First-principles data

When ZrHfTiGeO8 (Pm) is calculated with PBE+U, the directionally averaged hole effective mass (harmonic mean) is 2.946 m₀.